Simulation summary

GFN1-xTB (tight binding) gives α-GaN (ε_[1$\bar{1}$00] = +2%, uniaxial) an E(ε) − E(0) of 2.348 meV atom⁻¹ and a tension-positive uniaxial stress of 2.905 GPa.

TPSS predicts that a two-dimensional crystal of C (ε$_{biax}$ = -1% in plane) has an E(ε) − E(0) of 7.627 meV atom⁻¹ and an avg. in-plane σ$_{2D}$ (tension > 0) of -4.360 N/m.

GGA-PBE predicts that a sheet of Y2C2IBr (-3% uniaxial strain in its plane, at right angles to a shortest lattice vector) has an E(ε) − E(0) of 4.201 meV atom⁻¹ and a 2D uniaxial stress σ (positive in tension) of -1.669 N/m.

r2SCAN meta-GGA predicts that Nb3AsP2 (Cm) (+2% biaxial strain in the (010) plane, other dimensions held) has an E(ε) − E(0) of 15.48 meV atom⁻¹ and a mean in-plane normal stress in the tension-positive convention of 7.500 GPa.

EAM (force field) predicts that Ta7Fe6 (R-3m) (+1.6% biaxial strain in the (0001) plane, other dimensions held) has an E(ε) − E(0) of 9.210 meV atom⁻¹ and a mean in-plane normal stress in the tension-positive convention of 6.221 GPa.

PBE+D3(BJ) predicts that beta-In2Se3 (R-3m) (+3% biaxial strain in the (0001) plane, other dimensions held) has an E(ε) − E(0) of 16.30 meV atom⁻¹ and a mean in-plane normal stress in the tension-positive convention of 3.542 GPa.

PET-OMAD-S (machine-learned potential) gives Sc2GaAl (Cmmm) (+2.4% biaxial strain in the (100) plane) an E(ε) − E(0) of 8.622 meV atom⁻¹ and a mean in-plane normal stress in the tension-positive convention of 3.046 GPa.

SevenNet-l3i5 (machine-learned potential) gives a two-dimensional crystal of Sb$_{2}$SeTe$_{2}$ (ε$_{biax}$ = -0.5% in plane) an E(ε) − E(0) of 0.266 meV atom⁻¹ and an avg. in-plane σ$_{2D}$ (tension > 0) of -0.281 N/m.